At the SCAN level, orthorhombic AlAsGa₃P₂Sb (Pmm2, orthorhombic) shows an alloy formation enthalpy from the Pmm2 parent compounds Ga₄P₂AsSb and Al₄P₂AsSb of -8.855 meV per atom. According to WC, orthorhombic Al₂AsGa₂P₂Sb (Pmm2, orthorhombic) (remark: doubtful: it includes the strain energy of another functional's geometry) has an alloy formation enthalpy from the Pmm2 parent compounds Ga₄P₂AsSb and Al₄P₂AsSb of 3.838 meV per atom.